- (101)-oriented α-cristobalite SiO₂ with a single-silanol surface concentration of 4.9 × 10¹⁴ cm⁻², surface O atom (bonded to Si, and to Si of the adsorbate; 0.4 Å below the adsorbate-free surface's top heavy atom) beside the adsorbed product of the step O-SiMe3* + H → O-SiMe2(CH2)* + H2 (earlier: SiMe3(NMe2) binds at O-H and loses NMe2 as HNMe2), θ = 0.61 nm⁻²: PBEsol ΔSCF on r²SCAN+rVV10 geometries (remark: its lab check passed, but had no case like this; the product may have lower forms) BE(O 1s) relative to E_vac of the surface prior to adsorption (single-line experimental calibration) 537.48 eV, binding energy offset of the oxygen 1s photoemission peak from the substrate's own peak -0.46 eV